α-cristobalite SiO₂(101) surface with a single-silanol density of 4.9 nm⁻², tricarbonyl(trimethylenemethane)ruthenium adsorbed, 1.63 nm² periodic slab, gas held at 10 Pa | transition-state theory on optB88-vdW//r²SCAN+rVV10 (remark: not checked against measurements) | log10 of the equilibrium fractional coverage by the intact molecule, ignoring reactions (250 °C) -6.9
Si(110), with one H on each top Si atom, tricarbonyl(trimethylenemethane)ruthenium adsorbed, 1.25 nm² cell, gas at 10 Pa | transition-state theory on rev-vdW-DF2//r²SCAN+rVV10 (remark: not checked against measurements) | log10 of the equilibrium fractional coverage by the intact molecule, ignoring reactions (250 °C) -10.3
bare Cu(111), (tert-butylimido)tris(dimethylamido)tantalum adsorbed, 1.48 nm² cell, gas at 10 Pa | transition-state theory on optB88-vdW//r²SCAN+rVV10 (remark: not checked against measurements) | log10 of the equilibrium fractional coverage by the intact molecule, ignoring reactions (250 °C) -3.9
Co(0001) at full monolayer H* coverage on fcc sites, tricarbonyl(trimethylenemethane)ruthenium adsorbed, 0.84 nm² periodic slab, gas held at 10 Pa | transition-state theory on optB88-vdW//r²SCAN+rVV10 (remark: not checked against measurements; another reaction may be faster) | log10 of the equilibrium fractional coverage by the intact molecule, ignoring reactions (250 °C) -8.0